First-principles data

| Compound | Space group | Functional | Result |
|---|---|---|---|
| orthorhombic Mn4InAl3 | Pmmm | r²SCAN | largest atom-resolved magnetic moment 3.46 μB; volume magnetization μ_0M 0.00 T; absolute value of the spin polarization at E_F 0.0 %; energy change from FM to the most stable non-FM ordering -78 meV per magnetic atom |
| La2InGa2 | Pmmm | r²SCAN | net spin moment 0.00 μ_B/atom |